{"formula": "Al₃Li₃Sb₄", "sg": "P4̄2m", "xc": "r2SCAN+rVV10", "calculated band-gap energy [eV]": 1.00}
{"formula": "HgZnBeTe3", "sg": "Pmn21", "xc": "HSE", "calculated band-gap energy [eV]": 1.58}
{"formula": "ferroelectric orthorhombic ZrO₂", "xc": "DD-r2SCANH with spin-orbit coupling", "calculated band-gap energy [eV]": 6.15, "lab value": "ZrO2 (phase not stated): band gap 5.8 eV (indirect)"}
{"formula": "CuLi₂SbS₄", "sg": "I4̄2m", "xc": "r2SCAN+rVV10", "calculated band-gap energy [eV]": 1.05}